DFT results

YScInN3 [Imm2], (010) surface, 4.7 Å film / DFT (PBE) / γ$_{surf}$ 0.83 J/m^2